With r2SCAN+U, we obtain for lithium nickel oxide (LiNi₂O₄) in Imma a ΔE_f of -1.23 eV per atom. With DFT-r2SCAN, we obtain for Ni3Pd5Ag in I4mm a ΔE_f of 0.00 eV per atom.